Calculated properties

* triclinic C15H10ClN3O5 (No. 2): r2SCAN+rVV10 conduction-band effective mass 8.00 m₀
* monoclinic C12H24S4 (No. 4): r2SCAN+rVV10 conduction-band effective mass 8.10 m₀
* monoclinic InK2CsO3 (No. 12): r²SCAN conduction-band effective mass 0.45 m₀
* monoclinic Al2MgTeS6 (No. 15): r²SCAN conduction-band effective mass 1.10 m₀
* rhombohedral UTl2RbI6 (No. 146): r2SCAN+U conduction-band effective mass 3.30 m₀
* monoclinic Y2TbSmN4 (No. 10): r²SCAN conduction-band effective mass 0.20 m₀
* trigonal KEuS2O8 (No. 164): r²SCAN conduction-band effective mass 8.00 m₀
* monoclinic SnCuAsSe3 (No. 11): r²SCAN conduction-band effective mass 0.30 m₀
* monoclinic K2GeSi6O15 (No. 9): r²SCAN conduction-band effective mass 0.50 m₀
* Ba4Mn3HfO12 (R-3m): r2SCAN+U conduction-band effective mass 40.00 m₀
* Mn2Te3O8 (C2/c): r2SCAN+U conduction-band effective mass 1.50 m₀
* monoclinic Pb3Li2Br8 (No. 12): r2SCAN+rVV10 conduction-band effective mass 0.60 m₀
* Mg2PdF8 (C2/m): r²SCAN conduction-band effective mass 5.90 m₀
* triclinic C18H36Cl4N8O6Pt (No. 2): r2SCAN+rVV10 conduction-band effective mass 40.00 m₀
* monoclinic Rh2Mn3Se8 (No. 12): r²SCAN conduction-band effective mass 0.69 m₀
* orthorhombic V4Y3DyO16 (No. 21): r²SCAN conduction-band effective mass 1.20 m₀